DFT results

Crystal, Space group, System, Theory, Result
Ir2CuAl4, R-3m, -, HSE06 hybrid DFT, DOS near EF (about ±0.4 eV) 0.212 states/eV per atom
CaRhIrSn2, P4/nmm, "In substituting for Sn (5-fold site), 12.5% In", HLE17, DOS near EF (about ±0.4 eV) 0.486 states/eV per atom
HfZrGa2, C2, "neutral interstitial O, 32-atom cell", DFT (PBEsol), DOS near EF (about ±0.4 eV) 0.507 states/eV per atom
TaMoS2Te2, Pm, -, r2SCAN meta-GGA, DOS near EF (about ±0.4 eV) 0.528 states/eV per atom
NbRh, P2/m, "Co substitutional on Rh (site 2 of 2), 1 in 12", r2SCAN meta-GGA, DOS near EF (about ±0.4 eV) 0.911 states/eV per atom
fluorite-type nickel disilicide, -, "Be substitutional on Ni, 1 in 8", DFT (PBEsol), DOS near EF (about ±0.4 eV) 0.286 states/eV per atom
Ca2ZnSn, P4/mmm, "neutral Ca vacancy, 32-atom cell", r2SCAN+D3(BJ)-ATM, DOS near EF (about ±0.4 eV) 0.344 states/eV per atom
Mg2TiIn3S8, R-3m, -, DFT (PBEsol), DOS near EF (about ±0.4 eV) 0.274 states/eV per atom; spin polarization around the Fermi energy 69.14 %; maximum site-projected spin moment 0.690 μ_B
Pd2Ge, I4/mmm, "Zn substituting for Ge, 1 in 8", vdW-DF2, DOS near EF (about ±0.4 eV) 0.432 states/eV per atom
Cu2Al3, P-3m1, "vanadium substitutional on Al (11-fold site), 1 in 18", DFT-LDA, DOS near EF (about ±0.4 eV) 0.331 states/eV per atom; spin polarization around the Fermi energy 3.38 %; total spin moment per cell 2.094 μ_B; maximum site-projected spin moment 1.867 μ_B
Mo6IrCu, Pm-3, "Ag substituting for Cu, 1 in 4", GAM, DOS near EF (about ±0.4 eV) 1.032 states/eV per atom
Ta8Nb5, P-1, -, HSE03, DOS near EF (about ±0.4 eV) 1.148 states/eV per atom
V2W5C2N5, P3m1, -, vdW-DF3-opt2, DOS near EF (about ±0.4 eV) 0.333 states/eV per atom
Ca3Au2Zn2Sb4, P-3m1, "neutral Sb-on-Zn antisite defect, 44-atom cell", r2SCAN+D3(BJ), DOS near EF (about ±0.4 eV) 0.142 states/eV per atom
LaRhSn3, I4mm, -, optB88-vdW, DOS near EF (about ±0.4 eV) 0.362 states/eV per atom
keithconnite (Pd20Te7), -, "N substitutional on Te (12-fold site), 1 in 7", r2SCAN meta-GGA, DOS near EF (about ±0.4 eV) 0.512 states/eV per atom
VRu3Si2, P4/mmm, "neutral vacant Ru site (14-fold site), 24-atom cell", DFT-LDA, DOS near EF (about ±0.4 eV) 0.601 states/eV per atom; total spin moment per cell 0.005 μ_B; maximum site-projected spin moment 0.001 μ_B
La2AsSb, P63/mmc, "neutral La vacancy, 32-atom cell", DFT (PBEsol), DOS near EF (about ±0.4 eV) 0.435 states/eV per atom
Ge5Si2C, Cmm2, "neutral interstitial Cu, 32-atom cell", r2SCAN+rVV10, DOS near EF (about ±0.4 eV) 0.160 states/eV per atom
Hf3Ta2NbC6, P-1, "P substitutional on C (next to 3 Hf, 2 Nb and 1 Ta), 1 in 12", HSE06 hybrid DFT, DOS near EF (about ±0.4 eV) 0.247 states/eV per atom
Fe5Co7Pt2, C2/m, -, MS1, DOS near EF (about ±0.4 eV) 0.568 states/eV per atom; spin polarization around the Fermi energy -48.65 %; maximum site-projected spin moment 2.975 μ_B
HfCuGeSi, P4/nmm, "neutral vacant Ge site, 32-atom cell", r2SCAN meta-GGA, DOS near EF (about ±0.4 eV) 0.356 states/eV per atom
MoCrPt14, P4/mmm, -, BEEF-vdW, DOS near EF (about ±0.4 eV) 1.134 states/eV per atom; spin polarization around the Fermi energy 15.15 %; maximum site-projected spin moment 2.706 μ_B
TaCoAl2, P4/mmm, "neutral vacant Al site, 32-atom cell", r2SCAN meta-GGA, DOS near EF (about ±0.4 eV) 0.410 states/eV per atom